[r2SCAN+rVV10] densified amorphous SiO2, one Xe atom, at one cell's bottleneck, in a ring of 9 Si and 9 O atoms, centred 1.83 Å from the nearest atom of the undisturbed glass, closest contact Xe to O 2.68 Å, at the transition state (remark: the glass is a bond-switching model): xenon partial charge from Bader analysis = 0.08 e, maximum atomic displacement of the glass = 0.98 Å, glass strain energy = 3.31 eV
[r2SCAN+rVV10] Si27C18O45H54 supercell representing low-k OSG (SiCOH) with 2 terminal methyls per 3 Si, one Xe atom, at the TS, bottleneck of one cell, d(center–nearest atom) = 1.86 Å in the unperturbed host, guest–host d_min = 3.00 Å for Xe···H (remark: the glass is a bond-switching model; one of the path's saddles is unconfirmed, so the barrier may be too low; a lower path may be missing): xenon partial charge from Bader analysis = 0.03 e, maximum atomic displacement of the glass = 1.99 Å, glass strain energy = 0.63 eV